{"formula": "Sn2Si4C3Ge3", "sg": "Pmm2, no. 25", "case": "ε_biax = +1% in the (010) plane", "xc": "BEEF-vdW", "N(E) within ~0.4 eV of EF [states/eV per atom]": 0.036}
{"formula": "RbAgHgS2", "sg": "I-4m2, no. 119", "xc": "HSE06", "E_f [eV per atom]": -0.5}
{"formula": "ZnBi2", "sg": "P6/mmm, no. 191", "xc": "r²SCAN+D3(BJ)", "remark": "doubtful", "Fermi velocity averaged over the Fermi surface [10⁵ m/s]": 10.79}
{"formula": "BaPt3Cu2", "sg": "P6/mmm, no. 191", "xc": "TM", "N(E) within ~0.2 eV of EF [states/eV per atom]": 0.487}
{"formula": "C10H10F6IN2P", "sg": "C2/m, no. 12", "xc": "LDA", "remark": "doubtful", "electron effective mass [m_0]": 2.62}
{"formula": "Ag2ClI", "sg": "P3m1, no. 156", "xc": "GFN1-xTB (tight binding)", "remark": "without LO-TO splitting", "ω_max(Γ) [cm^-1]": 191}
{"formula": "HfTi3Se8", "sg": "C2/m, no. 12", "case": "ε_biax = +1.5% in the (001) plane", "xc": "r2SCAN", "volume [Å^3/atom]": 23}
{"formula": "C3NH5Br", "case": "sheet", "xc": "HSE06", "remark": "doubtful: two programs disagree under PBEsol", "unit-cell parameter a [angstrom]": 5.519}